Simulation summary

With r²SCAN, we obtain for SrSn2As2 (space group R-3m) a heat of formation of -0.6 eV atom⁻¹.
Calculations on InZn2CdTe4 (space group R3m) with r²SCAN yield a theoretical band gap Eg of 0.0 eV.
With r²SCAN, we obtain for SiO2 (space group P21) a D_calc of 2.05 g/cm^3, a ΔE vs. competing phases of 12 meV atom⁻¹ and a cohesive energy (E_coh) of 6.46 eV atom⁻¹. Measurements on SiO2 (hexagonal) find a density of 2650 kg/m³ (298 K). Measurements on SiO2 (phase not stated) find a cohesive energy of 1861.3 kJ/mol (atomization enthalpy from thermochemical formation enthalpies).
Calculations on MgSmNS (space group P-3m1) with a learned potential, on a structure that the potential relaxed and DFT didn't yield a volume after relaxation with a machine-learning interatomic potential instead of DFT of 18.69 A^3/atom, an E_f (MLIP energy and geometry, not DFT-relaxed) of -1.265 eV atom⁻¹ and a ΔE_MLIP vs. competing phases (MLIP-relaxed, not DFT-relaxed) of 437 meV atom⁻¹.
Calculations on Ba3Pb2O7 (space group Cmcm) with DD-r2SCANH with spin-orbit coupling yield a theoretical band gap Eg of 1.9 eV.
Calculations on Ca5Mg (space group P-62m) with r²SCAN yield a cell volume per atom of 39 A^3/atom.
Calculations on SnAgLiF6 (space group P-31c) with r²SCAN yield a total magnetic moment per atom of 0.0 μB/atom.
Calculations on Ga3NaTe5 (space group P1) with HSEsol yield a theoretical minimum direct band gap of 1.85 eV and a D_calc of 5.05 g/cm^3.